DFT results

G0W0 with spin-orbit coupling run on KZnGa3P4 in R3m finished: theoretical band gap = 1.67 eV
r2SCAN meta-GGA run on HgZnAsCl in Pna2_1 finished: density = 5.41 g/cm³, energy above competing phases = 23 meV/atom, cohesive energy = 2.10 eV/atom